{"compound": "hexagonal MoSSe", "space_group": "P-6m2, #187", "system": "uniaxial [11-20] strain of -1%", "method": "PBE+D3(BJ)", "directionally averaged hole effective mass (harmonic mean) [m0]": 0.811, "strain-induced change in total energy [meV atom⁻¹]": 1.271, "uniaxial stress (tension positive) [GPa]": -2.048}
{"compound": "orthorhombic CsTlP2S6", "space_group": "Imm2, #44", "system": "under biaxial strain of -2.4% in the (100) plane", "method": "PBEsol", "atomic volume [A^3/atom]": 25.8}